{"compound": "Hf2PtNiGe2", "space_group": "R3m", "system": "(11-20) surface, slab thickness = 6.3 Å", "method": "DFT (PBEsol)", "WF [eV]": 4.31}
{"compound": "CoB4", "space_group": "Pnnm", "system": "(010) surface, slab thickness = 5.3 Å", "method": "DFT (PBE)", "WF [eV]": 5.57}